Calculated properties

| compound | case | functional | remark | median permeation activation energy E_P (5 cells, maximum along the most favorable pathway through the glass, measured from the free gas) [eV] | median E_a for diffusion (highest transition state on the easiest route through the glass vs. the most stable site, n = 5 cells) [eV] |
|---|---|---|---|---|---|
| non-crystalline TiSi2O6 | one CO2 molecule | rev-vdW-DF2 on r²SCAN+rVV10 geometries | not checked against measurements; a learned potential made the glass; for the intact gas, which may also react with the glass; in some cells counted from a lower form of the glass | 1.10 | 1.52 |